Relaxed structures from a DFT study of In on P's site at the In core of the 30° Shockley partial in InP (F-43m)

They can include metastable forms and reference structures, such as a clean host or a free molecule. Learned potentials proposed many of the starting structures, and made any amorphous part.

The defect in the dipole's cell (In289P287, charge -1), relaxed in r2SCAN:
576
Lattice="22.3452 -20.4671 0.9988 21.172 20.4671 -0.9253 0 0 16.707" pbc="T T T"
P 13.007 9.776 -0.404
In 15.436 10.621 -0.282
In 29.906 10.646 -0.332
P 15.465 13.179 -0.27
P 17.901 6.38 -0.225
P 25.145 6.371 -0.179
In 20.317 7.225 -0.185
In 27.548 7.224 -0.229
P 20.286 9.78 -0.212
P 27.512 9.778 -0.247
In 22.698 10.627 -0.201
P 22.697 13.183 -0.174
In 25.102 14.033 -0.203
In 17.879 14.056 -0.199
P 22.814 2.964 -0.092
In 17.976 3.829 -0.147
In 25.218 3.816 -0.103
P 17.941 16.618 -0.133
P 25.128 16.588 -0.127
In 20.369 17.474 -0.088
In 15.865 0.439 0.038
In 22.944 0.411 0.042
P 13.526 -0.481 0.139
In 13.549 -3.034 0.29
In 27.979 -2.998 0.256
P 30.524 -7.236 0.393
P 32.97 -3.75 0.385
In 11.175 -6.563 0.482
In 32.947 -6.335 0.481
P 11.225 -4.049 0.491
P 8.736 -7.281 0.62
In 6.345 -3.009 0.733
In 35.423 -2.913 0.778
P 6.395 -0.447 0.867
In 4.062 0.467 0.978
P 42.914 -0.431 1.052
In 40.5 0.423 1.07
P 35.593 -0.368 1.215
P 4.41 3.001 1.232
In 6.862 3.83 1.298
P 6.924 6.387 1.415
In 35.912 3.934 1.535
P 9.976 -0.639 1.632
P 35.961 6.477 1.566
In 9.363 7.203 1.615
P 11.896 2.918 1.715
P 33.515 3.143 1.732
In 11.797 10.669 1.662
In 14.307 3.819 1.846
P 14.248 6.375 1.764
In 31.13 7.326 1.761
P 16.658 9.777 1.815
P 31.124 9.862 1.754
In 28.816 3.837 1.948
P 21.531 6.373 1.912
P 28.758 6.396 1.861
In 16.673 7.221 1.851
In 23.941 7.22 1.911
P 23.906 9.776 1.886
In 19.072 10.637 1.871
In 26.312 10.625 1.85
P 19.086 13.197 1.893
P 26.304 13.18 1.873
In 21.501 14.048 1.919
P 19.194 2.97 1.963
P 26.423 2.969 1.996
In 21.605 3.818 1.989
P 21.558 16.606 1.996
In 23.97 17.47 1.982
P 24.153 -0.447 2.145
P 31.247 -0.449 2.052
In 12.247 0.409 2.141
In 19.359 0.422 2.146
In 26.542 0.415 2.145
In 21.932 -16.622 2.227
P 16.957 -0.428 2.188
P 19.524 -17.486 2.269
P 22.004 -14.062 2.322
In 24.42 -13.214 2.332
In 21.992 -6.394 2.34
P 21.924 -3.84 2.268
In 17.104 -2.98 2.299
In 24.336 -2.998 2.284
In 33.505 0.658 2.336
In 17.202 -13.18 2.391
P 24.443 -10.654 2.367
P 17.2 -10.627 2.421
In 19.609 -9.789 2.371
In 26.865 -9.812 2.414
P 26.853 -7.252 2.386
P 19.58 -7.235 2.355
In 14.752 -6.399 2.445
P 14.71 -3.845 2.405
P 29.226 -3.845 2.369
In 31.645 -2.958 2.408
In 29.276 -6.404 2.463
In 9.96 -3.102 2.475
P 31.728 -10.688 2.559
In 12.374 -9.808 2.568
P 12.355 -7.26 2.607
P 34.163 -7.223 2.596
In 7.532 -6.439 2.719
In 36.598 -6.396 2.796
P 7.558 -3.889 2.771
In 7.828 0.428 2.797
P 36.654 -3.834 2.86
In 39.1 -3.004 2.976
P 2.96 -0.437 3.076
In 0.565 0.435 3.111
P 39.368 -0.452 3.179
In 36.979 0.381 3.261
P 8.138 2.928 3.368
P 37.098 2.966 3.555
In 10.596 3.722 3.743
P 10.587 6.307 3.724
In 34.768 7.292 3.674
P 32.347 6.515 3.828
In 13.003 7.209 3.832
P 13.007 9.783 3.769
In 32.386 3.984 3.865
P 17.895 6.364 3.949
P 27.523 9.793 3.935
In 15.432 10.633 3.887
In 29.922 10.663 3.861
P 15.456 13.196 3.896
P 15.531 2.965 3.972
P 30.043 2.967 4.012
In 17.958 3.809 4.032
P 25.155 6.378 4.003
In 20.309 7.222 3.99
In 27.558 7.237 3.954
P 20.286 9.781 3.96
In 22.698 10.634 3.973
P 22.711 13.193 3.997
In 17.879 14.044 3.986
In 25.12 14.052 3.972
P 25.185 16.613 4.043
P 22.825 2.969 4.09
In 25.227 3.821 4.082
P 17.944 16.602 4.071
In 20.364 17.464 4.097
P 27.744 -0.454 4.247
P 20.591 -0.437 4.228
In 15.663 0.421 4.236
In 22.986 0.418 4.235
In 30.135 0.388 4.197
P 23.129 -17.476 4.311
In 25.55 -16.614 4.323
In 18.317 -16.625 4.367
P 25.629 -14.057 4.424
In 20.798 -13.207 4.417
P 23.207 -7.243 4.434
In 18.377 -6.391 4.447
P 18.318 -3.839 4.381
P 25.565 -3.848 4.387
In 20.72 -2.989 4.352
In 27.987 -3.001 4.437
P 13.224 -0.437 4.365
P 18.389 -14.061 4.461
In 28.055 -13.212 4.494
P 20.812 -10.647 4.455
P 28.092 -10.649 4.513
In 16.001 -9.792 4.522
In 23.228 -9.801 4.452
P 15.974 -7.242 4.516
In 25.628 -6.404 4.464
P 32.988 -3.733 4.547
In 13.475 -2.985 4.471
P 13.598 -10.637 4.626
In 30.521 -9.8 4.628
P 30.533 -7.227 4.569
In 11.109 -6.353 4.669
In 32.955 -6.319 4.657
P 11.056 -3.764 4.685
P 8.729 -7.253 4.805
In 6.429 -3 4.899
In 35.467 -2.983 4.97
P 6.739 -0.443 4.985
In 4.296 0.427 5.107
In 33.614 0.646 5.142
P 42.891 -0.443 5.254
In 40.504 0.431 5.31
P 35.869 -0.482 5.388
P 4.447 2.981 5.392
In 6.886 3.814 5.451
P 6.935 6.377 5.576
In 35.968 3.905 5.668
P 35.98 6.454 5.736
In 9.367 7.202 5.782
In 11.796 10.67 5.836
P 11.844 2.88 5.92
P 33.59 3.089 5.911
P 14.233 6.35 5.941
In 31.154 7.271 5.95
P 31.131 9.821 5.933
In 14.274 3.787 6.033
P 28.766 6.382 6.035
In 16.661 7.202 6.02
P 16.655 9.759 5.975
In 19.07 10.624 6.046
In 26.303 10.625 6.025
P 19.194 2.972 6.136
In 28.842 3.821 6.09
P 21.526 6.377 6.087
In 23.935 7.224 6.083
P 23.898 9.779 6.062
P 19.093 13.183 6.068
P 26.292 13.179 6.056
In 21.506 14.042 6.091
In 23.98 17.475 6.142
P 26.443 2.965 6.173
In 21.603 3.823 6.161
P 21.57 16.6 6.167
P 16.968 -0.438 6.285
P 24.193 -0.439 6.339
P 31.513 -0.38 6.257
In 19.362 0.423 6.282
In 26.599 0.411 6.346
P 19.516 -17.477 6.444
In 21.925 -16.613 6.404
P 22.002 -14.055 6.499
In 24.417 -13.199 6.509
P 24.447 -10.641 6.542
In 19.613 -9.789 6.55
P 19.583 -7.233 6.539
In 21.995 -6.392 6.519
P 14.707 -3.856 6.532
P 21.93 -3.836 6.453
P 29.27 -3.817 6.541
In 17.1 -2.988 6.455
In 24.343 -2.993 6.461
In 17.211 -13.183 6.564
P 17.204 -10.63 6.605
In 26.871 -9.798 6.593
P 26.869 -7.236 6.562
In 14.754 -6.408 6.601
In 29.295 -6.381 6.638
In 31.7 -2.917 6.59
In 12.098 0.396 6.558
P 31.729 -10.689 6.733
In 12.367 -9.813 6.704
P 12.354 -7.267 6.697
P 34.161 -7.222 6.774
In 7.519 -6.444 6.909
In 9.922 -3.096 6.912
In 36.601 -6.416 6.988
P 7.522 -3.9 6.994
P 36.66 -3.86 7.07
In 39.092 -2.991 7.167
P 3.026 -0.432 7.164
In 0.639 0.438 7.229
In 7.677 0.443 7.222
P 39.338 -0.435 7.403
In 36.948 0.472 7.475
P 8.088 2.961 7.569
P 9.93 -0.628 7.74
P 37.117 3.022 7.747
In 34.763 7.295 7.833
In 10.561 3.735 7.935
P 10.574 6.313 7.901
P 13.006 9.771 7.939
P 32.379 6.405 8.006
In 12.996 7.202 8.006
In 29.905 10.643 8.02
P 15.558 2.971 8.145
In 32.425 3.832 8.051
P 17.896 6.382 8.127
In 27.547 7.221 8.119
P 20.28 9.783 8.143
P 27.51 9.776 8.105
In 15.44 10.596 8.057
P 15.478 13.147 8.057
P 30.039 2.983 8.194
In 17.97 3.832 8.205
In 25.221 3.819 8.243
P 25.143 6.374 8.174
In 20.311 7.228 8.168
In 22.692 10.631 8.153
P 22.691 13.187 8.182
In 17.887 14.037 8.157
In 25.096 14.037 8.152
P 17.958 16.596 8.242
P 25.123 16.592 8.23
P 22.816 2.967 8.26
In 20.383 17.464 8.273
P 20.544 -0.433 8.402
P 27.889 -0.428 8.417
In 15.857 0.439 8.391
In 22.949 0.413 8.395
In 30.321 0.442 8.364
P 23.147 -17.473 8.472
In 25.567 -16.614 8.48
In 20.704 -2.984 8.526
P 13.519 -0.482 8.491
In 18.346 -16.61 8.557
P 25.636 -14.057 8.587
P 18.4 -14.049 8.64
In 20.807 -13.199 8.598
P 20.821 -10.641 8.632
In 23.235 -9.794 8.63
P 23.218 -7.237 8.609
In 18.363 -6.386 8.623
In 25.637 -6.393 8.637
P 18.296 -3.831 8.558
P 25.584 -3.834 8.558
In 13.545 -3.034 8.644
In 28.005 -2.985 8.599
In 28.064 -13.224 8.66
P 28.093 -10.658 8.686
In 15.985 -9.788 8.696
P 15.954 -7.233 8.694
P 30.533 -7.231 8.745
P 32.989 -3.738 8.739
P 13.571 -10.618 8.795
In 30.52 -9.806 8.804
In 11.171 -6.561 8.836
In 32.955 -6.323 8.841
P 11.221 -4.048 8.844
P 8.733 -7.283 8.974
In 6.34 -3.004 9.088
In 35.461 -2.949 9.157
P 6.392 -0.443 9.223
In 4.056 0.466 9.335
P 43.02 -0.449 9.404
In 40.642 0.429 9.438
P 35.735 -0.411 9.501
P 4.404 3 9.584
In 6.858 3.823 9.65
P 6.919 6.379 9.767
In 35.96 3.928 9.863
P 35.975 6.472 9.901
P 9.971 -0.638 9.987
In 9.358 7.189 9.966
In 11.791 10.643 10.01
P 11.892 2.917 10.068
P 14.245 6.374 10.116
In 31.15 7.286 10.069
P 31.13 9.831 10.089
P 33.599 3.036 10.168
In 14.303 3.818 10.199
P 28.764 6.39 10.201
In 16.669 7.219 10.206
P 16.652 9.775 10.17
P 23.9 9.78 10.238
In 19.067 10.633 10.229
In 26.307 10.628 10.198
P 26.3 13.183 10.225
P 19.188 2.972 10.314
P 26.431 2.966 10.335
In 21.598 3.822 10.335
In 28.822 3.833 10.27
P 21.524 6.376 10.264
In 23.934 7.224 10.259
P 19.082 13.192 10.258
In 21.496 14.046 10.28
In 23.967 17.468 10.344
P 21.556 16.604 10.365
P 16.95 -0.429 10.539
P 24.19 -0.441 10.478
P 31.482 -0.421 10.526
In 12.242 0.408 10.495
In 19.35 0.424 10.493
In 26.592 0.411 10.451
P 19.554 -17.476 10.621
In 21.954 -16.614 10.578
P 21.933 -3.834 10.618
In 24.347 -2.993 10.63
P 22.014 -14.055 10.675
In 17.213 -13.177 10.738
In 24.429 -13.209 10.683
P 24.446 -10.649 10.718
In 19.614 -9.785 10.721
P 19.585 -7.23 10.706
P 26.854 -7.248 10.737
In 21.998 -6.389 10.69
P 29.235 -3.839 10.714
In 17.102 -2.981 10.65
P 17.204 -10.624 10.771
In 26.867 -9.809 10.765
In 14.75 -6.401 10.795
In 29.279 -6.403 10.812
P 14.708 -3.847 10.757
In 9.958 -3.099 10.829
In 31.663 -2.981 10.782
P 31.72 -10.705 10.912
In 12.372 -9.811 10.916
P 34.153 -7.257 10.948
P 12.354 -7.263 10.959
In 33.827 0.574 10.953
In 36.604 -6.473 11.131
In 7.527 -6.435 11.068
P 7.555 -3.885 11.125
P 36.657 -3.942 11.202
In 7.824 0.426 11.156
In 39.072 -3.029 11.335
P 2.971 -0.44 11.445
P 39.504 -0.487 11.505
In 0.579 0.432 11.498
In 37.201 0.487 11.469
P 8.134 2.925 11.723
P 37.18 3.047 11.886
In 34.775 7.285 12.011
In 10.593 3.717 12.097
P 10.584 6.3 12.079
P 13.004 9.772 12.124
In 32.354 3.995 12.171
P 32.346 6.521 12.166
In 13.001 7.202 12.187
In 29.922 10.661 12.187
P 15.53 2.966 12.325
P 17.89 6.368 12.307
P 25.152 6.378 12.345
In 20.307 7.222 12.346
In 27.553 7.239 12.288
P 20.283 9.78 12.319
P 27.522 9.794 12.278
In 15.43 10.623 12.251
In 22.696 10.633 12.329
P 15.449 13.181 12.263
In 17.865 14.045 12.347
In 25.118 14.05 12.327
P 22.818 2.969 12.431
P 30.018 2.988 12.362
In 17.956 3.812 12.387
In 25.218 3.823 12.412
P 22.71 13.192 12.356
P 17.924 16.605 12.438
P 25.185 16.611 12.402
In 30.116 0.421 12.505
In 20.345 17.467 12.459
P 27.744 -0.456 12.58
P 20.587 -0.439 12.567
In 15.662 0.422 12.59
In 22.979 0.418 12.554
P 23.129 -17.477 12.672
In 18.384 -16.564 12.722
In 25.548 -16.622 12.681
P 18.319 -3.838 12.731
P 25.567 -3.844 12.738
In 20.721 -2.99 12.701
P 13.223 -0.437 12.718
P 25.621 -14.067 12.779
P 18.417 -14.013 12.816
In 20.824 -13.181 12.772
In 28.045 -13.232 12.848
P 20.823 -10.627 12.808
In 23.237 -9.791 12.805
P 23.21 -7.235 12.787
In 18.378 -6.391 12.798
In 25.63 -6.401 12.816
In 13.475 -2.986 12.824
In 27.99 -3.005 12.783
P 28.067 -10.675 12.867
In 16.001 -9.791 12.872
P 30.476 -7.289 12.924
P 15.974 -7.241 12.867
P 32.877 -3.887 12.905
P 13.599 -10.642 12.972
In 30.493 -9.848 12.982
In 11.11 -6.354 13.02
In 32.895 -6.433 13.015
P 11.056 -3.765 13.038
P 8.729 -7.255 13.147
In 35.326 -3.119 13.237
In 6.429 -3.001 13.255
P 6.737 -0.444 13.348
In 35.603 -0.458 13.431
In 4.293 0.423 13.479
P 42.868 -0.44 13.629
In 40.471 0.432 13.702
P 4.445 2.978 13.753
In 6.884 3.809 13.809
P 6.931 6.37 13.932
In 35.981 3.908 14.013
P 35.975 6.462 14.083
In 9.364 7.192 14.138
In 33.387 0.788 14.231
In 11.793 10.651 14.196
P 11.845 2.881 14.275
P 33.518 3.281 14.308
P 14.233 6.352 14.299
In 31.132 7.31 14.27
P 16.651 9.767 14.345
P 31.125 9.851 14.27
In 14.276 3.788 14.39
In 28.799 3.845 14.436
P 21.529 6.374 14.439
P 28.753 6.4 14.377
In 16.66 7.208 14.382
In 23.939 7.219 14.434
P 23.902 9.774 14.414
In 19.068 10.627 14.404
In 26.308 10.621 14.375
P 19.088 13.187 14.426
P 26.296 13.174 14.407
In 21.502 14.044 14.448
P 19.196 2.971 14.487
P 26.412 2.969 14.512
In 21.606 3.819 14.512
P 21.565 16.603 14.523
In 23.976 17.474 14.498
P 16.972 -0.437 14.636
In 19.367 0.422 14.629
In 26.534 0.416 14.65
P 24.147 -0.448 14.669
P 31.253 -0.43 14.672
P 19.519 -17.471 14.81
In 21.929 -16.616 14.769
P 21.924 -3.839 14.804
In 17.102 -2.988 14.807
In 24.336 -2.999 14.812
P 22.004 -14.055 14.857
In 17.209 -13.172 14.917
In 24.417 -13.203 14.866
P 24.441 -10.645 14.898
In 19.613 -9.785 14.903
In 26.864 -9.808 14.949
P 19.58 -7.231 14.892
P 26.851 -7.247 14.919
In 21.993 -6.394 14.873
P 14.709 -3.854 14.884
P 29.237 -3.833 14.903
In 31.675 -2.971 14.949
In 12.104 0.397 14.914
P 17.202 -10.62 14.958
P 12.357 -7.268 15.048
In 14.757 -6.407 14.953
In 29.275 -6.399 14.996
P 31.724 -10.703 15.089
In 12.372 -9.814 15.054
P 34.153 -7.248 15.132
In 7.524 -6.451 15.257
P 7.527 -3.905 15.345
In 9.925 -3.098 15.266
In 36.589 -6.41 15.351
P 36.605 -3.859 15.4
In 39.026 -2.975 15.51
P 3.003 -0.431 15.53
In 0.608 0.433 15.607
In 7.683 0.444 15.579
P 39.153 -0.401 15.731
In 36.732 0.599 15.819
P 8.092 2.961 15.926
P 9.934 -0.63 16.094
P 37.101 3.102 16.133
In 34.765 7.301 16.192
In 10.564 3.737 16.292
P 10.576 6.315 16.259
In 32.311 4.011 16.417
P 32.335 6.54 16.363
In 12.999 7.206 16.365
P 15.563 2.971 16.499
P 29.979 3.013 16.538
In 30.053 0.461 16.712
P 23.143 -17.478 16.838
In 25.563 -16.617 16.84
P 27.698 -0.453 16.761
P 20.54 -0.435 16.755
In 18.347 -16.587 16.914
P 25.633 -14.06 16.945
P 18.295 -3.83 16.911
P 25.561 -3.848 16.917
In 20.703 -2.986 16.88
P 18.396 -14.032 16.995
In 20.806 -13.194 16.952
In 28.062 -13.227 17.015
P 28.09 -10.661 17.042
P 20.818 -10.638 16.987
In 23.231 -9.799 16.985
P 15.954 -7.229 17.049
P 23.208 -7.243 16.966
In 18.363 -6.385 16.978
In 25.625 -6.404 16.996
In 15.986 -9.782 17.053
P 13.574 -10.611 17.151
In 30.517 -9.81 17.156
